compound; theory; B-Cl distance to the leaving ligand in the reactant [Å]; total Wiberg-Mayer bond order to the leaving ligand; relaxed force constant of the bond that breaks [N/m]; Bader charge on the leaving ligand in the reactant [e]; electronic dissociation energy to unrelaxed fragments [kJ/mol]
gas-phase reaction BCl2(OtBu) → BCl(OtBu) + Cl; PBE0-D3(BJ); 1.768; 1.11; 314; -0.71; 500
the gas-phase reaction BEtCl2 → BEtCl + Cl; PBE0-D3(BJ); 1.754; 1.21; 336; -0.71; 512